Computed values

GGA-PBE gives CsAuO [I4/mmm, no. 139] a heat of formation of -0.85 eV/atom.